Calculated properties

crystal	case	functional	remark	result
w-GaN:Lu with Lu at 16.7% of cation sites	(0001) film, 0% biaxial strain, Ga40Lu8N48 SQS cell, homogeneous polarization switching via the h-BN-like structure	r2SCAN	not checked against measurements	switching barrier 450.5 meV per formula unit; energy of the reversed state relative to the start, with the dopants left in place 1.5 meV per formula unit; spontaneous polarization (half the charge switched along c) 122.8 μC/cm²
orthorhombic Pca2_1 Hf0.5Zr0.5O2 with Gd and Ce on 6.25% and 3.12% of the cation sites and compensating V_O on 1.56% of the O sites	cell relaxed to zero stress, single Zr15Hf14Gd2CeO63 SQS, lowest-energy polarization inversion path found with no imposed uniformity, 32 f.u.	PBEsol	not checked against measurements	switching barrier 32.6 meV per formula unit
polar Pca2₁ phase of ZrO2 with 6.25 cat.% Y and compensating vacancies on 1.56% of O sites	-1% biaxially strained (111) film, disorder represented by a single Zr30Y2O63 SQS, concerted polarization flip, polar and spacer layers exchanging roles	PBEsol	not checked against measurements	switching barrier 33.4 meV per formula unit; energy of the reversed state relative to the start, with the dopants left in place 18.3 meV per formula unit; spontaneous polarization (half the charge switched along c) 50.2 μC/cm²
polar o-Hf0.5Zr0.5O2 co-doped with cation-site Al (12.5%) and anion-site F (6.25%)	zero pressure, single Hf14Zr14Al4O60F4 SQS realization, uniform (no nucleation or domain walls) switching via Pbcm with through-plane O displacement past the cations	r2SCAN	not checked against measurements; a more distorted form of the stress-free polar phase is lower	switching barrier 167.8 meV per formula unit; energy of the reversed state relative to the start, with the dopants left in place 18.1 meV per formula unit; spontaneous polarization (half the charge switched along c) 83.3 μC/cm²